Simulation summary

[PET-OMat-S (machine-learned potential)] ZrHfN₂ (P6₃/mmc), (11-20) slab, 6.3 Å film: surface energy per unit area = 2.0 J/m²
[PBEsol] MoTi₄ (P2₁/m): E_f = 0.0 eV per atom
[r2SCAN] Pt₃Ge₂Si₂ (C2/m), (001) slab, 14.9 Å film: workfunction = 4.7 eV
[WC] Al₄Cu₅Co (C2/m), neutral Cu vacancy (next to 6 Al and 4 Cu), 30-atom cell, from the pure elements (remark: doubtful: it includes the strain energy of another functional's geometry): formation enthalpy = 1.1 eV
[r2SCAN] Al₂NbTi (P4/mmm), Hf substitutional on Nb, 1 in 8: lattice constant a = 4.002 Å, unit cell dimension c = 4.100 Å, average distance from the impurity site to the 12 nearest atoms = 2.877 Å, volume change per atom = 0.825 %
[LDA] Cu₃PSe₄ (copper selenophosphate) (Pmn2₁), C substitutional on P, 1 in 4 (remark: doubtful: it includes the strain energy of another functional's geometry): substitutional energy = 2.6 eV
[HSE06] Sn₄ZrHf₂Au₄ (I-42m): calculated largest energy gap near the Fermi level = 0.613 eV, calculated HOMO-LUMO gap = 0.613 eV
[PBEsol] AlIn₃As₄ (P3m1), neutral As-on-Al antisite defect, 32-atom cell, from the pure elements: formation enthalpy = 1.7 eV